The etch step (*O)3Si(CH3) + HCl(g) → (*O)3SiCl + CH4(g) (HCl replacing CH3) on amorphous SiO2 functionalized with Si-CH3 at 4.1 groups per nm² (reaction site: Si, initial bonds to O: 1.62, 1.64 and 1.67 Å, to C: 1.85 Å, bond broken: 1.85 Å, cell area: 1.45 nm²) was studied in r2SCAN+rVV10 (remark: one patch of a glass that a learned potential made; one site of one small amorphous model), where its pre-reaction highest occupied energy level of the slab with respect to vacuum equals -7.25 eV, its pre-reaction lowest unoccupied energy level of the slab with respect to vacuum equals -1.11 eV and its transition-state shift in the cell's outward dipole moment, referenced to the surface before the step equals -0.50 e Å. The etch step (*Si)2(*SiF)Si• + XeF2(g) → (*Si)2(*SiF)SiF + XeF(g) (the dangling bond taking F from XeF2) on fluorine-passivated Si(100)-2×1 surface with one fluorine atom on each dimer atom (simulation box with 1.18 nm² in-plane area) was studied in r2SCAN+rVV10 (remark: its k-points omit Γ, so the gap may be too wide), where its pre-reaction highest occupied energy level of the slab with respect to vacuum equals -6.46 eV, its pre-reaction lowest unoccupied energy level of the slab with respect to vacuum equals -5.38 eV, its slab HOMO energy vs. vacuum after reaction, with any gas-phase product removed equals -6.77 eV and its vacuum-referenced energy of the slab's lowest unoccupied state after reaction and desorption of any volatile product equals -5.34 eV.